Ca₃SbP in Pmmn, orthorhombic was studied in r2SCAN+rVV10, where its 1D u_rms(Ca) at 298 K equals 0.120 Å, its 1D u_rms(Sb) at 298 K equals 0.106 Å and its 1D u_rms(P) at 298 K equals 0.092 Å.

cobalt tellurite in Pnma, orthorhombic was studied in r2SCAN+U, where its 1D u_rms(Co) at 298 K equals 0.081 Å, its 1D u_rms(Te) at 298 K equals 0.069 Å and its 1D u_rms(O) at 298 K equals 0.086 Å.

Nb7Co6 in R-3m was studied in r2SCAN, where its 1D u_rms(Nb) at 298 K equals 0.069 Å and its 1D u_rms(Co) at 298 K equals 0.069 Å.

BaBiO(AsO4) in P-1 was studied in r2SCAN, where its 1D u_rms(Ba) at 298 K equals 0.108 Å, its 1D u_rms(Bi) at 298 K equals 0.098 Å, its 1D u_rms(As) at 298 K equals 0.097 Å and its 1D u_rms(O) at 298 K equals 0.123 Å.

Within r2SCAN, BiRhS in P213 is found to have a 1D u_rms(Bi) at 298 K of 0.066 Å, a 1D u_rms(Rh) at 298 K of 0.064 Å and a 1D u_rms(S) at 298 K of 0.071 Å.

Ca₂Hf₃S₈ in C2/m, monoclinic was studied in r2SCAN, where its 1D u_rms(Ca) at 298 K equals 0.108 Å, its 1D u_rms(Hf) at 298 K equals 0.095 Å and its 1D u_rms(S) at 298 K equals 0.100 Å.

Within r2SCAN, YMgRh₄In₂ in P4/mmm, tetragonal is found to have a 1D u_rms(Y) at 298 K of 0.066 Å, a 1D u_rms(Mg) at 298 K of 0.083 Å, a 1D u_rms(Rh) at 298 K of 0.073 Å and a 1D u_rms(In) at 298 K of 0.070 Å.

Sr2GdNbO6 in P21/c was studied in r2SCAN, where its 1D u_rms(Sr) at 298 K equals 0.089 Å, its 1D u_rms(Gd) at 298 K equals 0.066 Å, its 1D u_rms(Nb) at 298 K equals 0.059 Å and its 1D u_rms(O) at 298 K equals 0.094 Å.

Within r2SCAN, Cu₂PdO₄ in P1̄, triclinic is found to have a 1D u_rms(Cu) at 298 K of 0.074 Å, a 1D u_rms(Pd) at 298 K of 0.057 Å and a 1D u_rms(O) at 298 K of 0.076 Å.

Sc₂V₃O₈ in P1̄, triclinic was studied in r2SCAN+U, where its 1D u_rms(Sc) at 298 K equals 0.063 Å, its 1D u_rms(V) at 298 K equals 0.061 Å and its 1D u_rms(O) at 298 K equals 0.073 Å.

CaVTeO₆ in P3̄1c, trigonal was studied in r2SCAN, where its 1D u_rms(Ca) at 298 K equals 0.091 Å, its 1D u_rms(V) at 298 K equals 0.082 Å, its 1D u_rms(Te) at 298 K equals 0.076 Å and its 1D u_rms(O) at 298 K equals 0.091 Å.

lanthanum oxytelluride in I4/mmm, tetragonal was studied in r2SCAN, where its 1D u_rms(La) at 298 K equals 0.078 Å, its 1D u_rms(O) at 298 K equals 0.087 Å and its 1D u_rms(Te) at 298 K equals 0.101 Å.